First-principles data

| crystal | symmetry | system | functional | remark | result |
|---|---|---|---|---|---|
| Li2TlAsS4 | I-42m | +1.5% biaxial strain in the (100) plane | PET-OMat-S (machine-learned potential) | - | strain energy 1.172 meV/atom; mean in-plane stress σ_∥ (positive = tensile) 0.519 GPa |
| 2H-copper aluminum oxide | - | +2.4% uniaxial strain along [11-20], other dimensions held | rigid-ion Morse (force field) | - | strain energy 4.758 meV/atom; σ_uniaxial (tensile > 0) 6.265 GPa |
| CuAu-ordered GaP0.5As0.5 | - | -2% biaxial strain in the (001) plane | GFN1-xTB (tight binding) | - | strain energy 5.914 meV/atom; mean in-plane stress σ_∥ (positive = tensile) -2.103 GPa |
| AgNi2IO6 | R3 | +1% biaxial strain in the (0001) plane | PET-OMat-S (machine-learned potential) | not the ground state | strain energy 1.756 meV/atom; mean in-plane stress σ_∥ (positive = tensile) 2.341 GPa |
| K2NaTa3O9 | P-3m1 | -1.6% biaxial strain in the (0001) plane | MACE-MPA-0 (machine-learned potential) | - | strain energy 6.659 meV/atom; mean in-plane stress σ_∥ (positive = tensile) -5.194 GPa |
| ordered Ge0.875Si0.125 | P-4m2 | -0.8% biaxial strain in the (001) plane | MACE-MPA-0 (machine-learned potential) | - | strain energy 1.084 meV/atom; mean in-plane stress σ_∥ (positive = tensile) -0.964 GPa |
| KLiCrO4 | I-4 | -1% biaxial strain in the (001) plane | PET-MAD-S 1.6 (machine-learned potential) | - | strain energy 0.363 meV/atom; mean in-plane stress σ_∥ (positive = tensile) -0.335 GPa |
| TiFe4In | F-43m | +0.8% biaxial strain in the (111) plane | GGA-PBEsol | doubtful | strain energy 1.646 meV/atom; mean in-plane stress σ_∥ (positive = tensile) 2.649 GPa |
| TaAu5 | P4/mmm | +1.5% uniaxial strain along [100] | PET-OMat-S (machine-learned potential) | - | strain energy 0.871 meV/atom; σ_uniaxial (tensile > 0) 0.936 GPa |
| anatase TiO2 | I41/amd | -1.5% uniaxial strain along [100] | rigid-ion Morse (force field) | - | strain energy 2.000 meV/atom; σ_uniaxial (tensile > 0) -3.758 GPa |
| zircon (ZrSiO4) | - | +2% biaxial strain in the (110) plane, other dimensions held | r2SCAN meta-GGA | - | strain energy 13.42 meV/atom; mean in-plane stress σ_∥ (positive = tensile) 9.923 GPa |
| scheelite-type barium tungstate | I41/a | +2% biaxial strain in the (100) plane | SevenNet-0 (machine-learned potential) | - | strain energy 2.916 meV/atom; mean in-plane stress σ_∥ (positive = tensile) 1.336 GPa |
| Hf2SnS5Se | P3m1 | +3% biaxial strain in the (0001) plane | PET-OMat-S+D3(BJ) (machine-learned potential) | - | strain energy 18.98 meV/atom; mean in-plane stress σ_∥ (positive = tensile) 4.277 GPa |
| Ta2Si | I4/mcm | +1.6% uniaxial strain along [100], other dimensions held | PET-MAD-S 1.6 (machine-learned potential) | - | strain energy 4.015 meV/atom; σ_uniaxial (tensile > 0) 5.032 GPa |
| rhombohedral bismuth selenide | R-3m | +1% uniaxial strain along [11-20], other dimensions held | GFN1-xTB (tight binding) | - | strain energy 0.636 meV/atom; σ_uniaxial (tensile > 0) 0.781 GPa |
| tetragonal BaCu2S2 | - | +0.75% uniaxial strain along [110] | r2SCAN meta-GGA | - | strain energy 0.194 meV/atom; σ_uniaxial (tensile > 0) 0.458 GPa |
| ordered WSTe0.75Se0.25 | Cm | -2.4% uniaxial strain along [010], other dimensions held | r2SCAN+D3(BJ) | - | strain energy 8.405 meV/atom; σ_uniaxial (tensile > 0) -5.455 GPa |
| YNiSb | F-43m | +0.8% biaxial strain in the (001) plane | GGA-PBEsol | - | strain energy 1.558 meV/atom |
| ZrPtSi | Pnma | +2% uniaxial strain along [001], other dimensions held | PET-OMat-S+D3(BJ) (machine-learned potential) | - | strain energy 6.917 meV/atom; σ_uniaxial (tensile > 0) 6.736 GPa |
| Cd6S2SeTe3 | P3m1 | -2.4% biaxial strain in the (10-10) plane | Stillinger-Weber (force field) | - | strain energy 10.28 meV/atom; mean in-plane stress σ_∥ (positive = tensile) -2.338 GPa |
| In2B2PAs3 | Cm | -0.75% biaxial strain in the (010) plane | GAM | - | strain energy 1.304 meV/atom; mean in-plane stress σ_∥ (positive = tensile) -1.284 GPa |
| PtAgCuAl | Pmmm | -1.6% biaxial strain in the (001) plane | EAM (force field) | doubtful: it relaxed to a cell whose proportions differ from the given one's by over 8% | strain energy 3.652 meV/atom; mean in-plane stress σ_∥ (positive = tensile) -2.549 GPa |
| ordered Mg0.4Zn0.6S0.2Se0.8 | R3m | +3% biaxial strain in the (10-10) plane, other dimensions held | PET-MAD-S 1.6 (machine-learned potential) | - | strain energy 16.82 meV/atom; mean in-plane stress σ_∥ (positive = tensile) 3.581 GPa |
| Be2Cd3SSe4 | I-4m2 | -1.5% biaxial strain in the (001) plane | PET-OMat-S+D3(BJ) (machine-learned potential) | - | strain energy 2.208 meV/atom; mean in-plane stress σ_∥ (positive = tensile) -1.067 GPa |
| KSbF6 | Fm-3m | +1% uniaxial strain along [001] | PET-MAD-S 1.6+D3(BJ) (machine-learned potential) | - | strain energy 0.374 meV/atom; σ_uniaxial (tensile > 0) 0.513 GPa |
| Hg4Se3Te | R3m | +1% biaxial strain in the (0001) plane | Stillinger-Weber (force field) | - | strain energy 1.410 meV/atom; mean in-plane stress σ_∥ (positive = tensile) 0.765 GPa |
| ordered In0.625Ga0.375As0.625Sb0.375 | R3m | -1.2% biaxial strain in the (0001) plane | CHGNet 0.3.0+D3(BJ) (machine-learned potential) | doubtful: it relaxed to a cell whose proportions differ from the given one's by over 8% | strain energy 0.354 meV/atom; mean in-plane stress σ_∥ (positive = tensile) -0.212 GPa |
| NaCdI3 | R-3 | +2% biaxial strain in the (0001) plane, other dimensions held | GGA-PBEsol | - | strain energy 3.433 meV/atom; mean in-plane stress σ_∥ (positive = tensile) 0.862 GPa |
| CuGaSnSe4 | I-4 | -1% biaxial strain in the (001) plane | GGA-PBEsol | - | strain energy 0.966 meV/atom; mean in-plane stress σ_∥ (positive = tensile) -0.591 GPa |
| SiO2 | I41/amd | -0.5% uniaxial strain along [100] | BKS (force field) | - | strain energy 0.202 meV/atom; σ_uniaxial (tensile > 0) -0.638 GPa |
| Heusler VFe2Al | - | +1% biaxial strain in the (001) plane | SCAN | - | strain energy 3.984 meV/atom; mean in-plane stress σ_∥ (positive = tensile) 5.694 GPa |
| Ruddlesden–Popper Sr4Cr3O10 | - | -0.8% biaxial strain in the (001) plane | CHGNet 0.3.0 (machine-learned potential) | not the ground state | strain energy 0.491 meV/atom; mean in-plane stress σ_∥ (positive = tensile) -0.576 GPa |